First-principles data

Task: estimate the PBEsol result for the (001) facet of Hf4NiGe4 [C2/m] (spin-unpolarized).
Answer: E_surf 1.81 J/m2

Task: estimate the r2SCAN result for the (11-1) facet of Pb8PdSn7Te16 [Cm].
Answer: E_surf 0.29 J/m2